Calculated properties

## GaN(10-10), with one F on each top Ga and one H on each top N, after replacing 4.1 N per nm² by 3 F each, 0.99 nm² cell
rev-vdW-DF2//r2SCAN+rVV10 results
shift of the vacuum level from the unmodified surface (against the potential deep in the slab): 1.24 eV